First-principles data

We ran GGA-PBEsol on neutral Si on the Hf site (Si_{Hf}) in Ta2HfSi2 (P4/mbm) (40-atom host supercell, chemical potentials taken from the elemental phases) and found that its formation energy is 2.80 eV.
When a NbLaNaKO5(100) slab (P4/nmm) (5.8 Å slab) is calculated with HSE12s, the electron affinity is 1.92 eV.
We ran HSE on an AuSr2(001) slab (Pnnm) (4.5 Å slab) and found that its computed band gap is 0.00 eV.
When a NiSeO3(100) slab (Pnma) (8.8 Å slab) is calculated with r²SCAN (remark: not the ground state), the electron affinity is 5.36 eV.
When a Ni2TiSi6(10-10) slab (P-3m1) (9.6 Å slab) is calculated with vdW-DF, the computed band gap is 0.00 eV.
We ran GGA-PBEsol on a substitutional Si impurity at the B site (Si_{B}) in SrB2F8 (C2/m) (1-in-8 replacement) and found that its net spin moment of the cell is 1 μB and its largest spin moment on one atom is 0.153 μB.
When a neutral Mo vacancy (V_{Mo}) (site 3 of 3) in Al4Mo9Nb3 (P-4m2) (32-atom host supercell, chemical potentials taken from the elemental phases) is calculated with LAK (remark: doubtful: it includes the strain energy of another functional's geometry), the formation energy is 2.54 eV.
When a substitutional As impurity at the Te site (As_{Te}) in Sc2GeTe (R-3m) (1-in-7 replacement) is calculated with r2SCAN+D3(BJ), the substitution energy is 0.43 eV.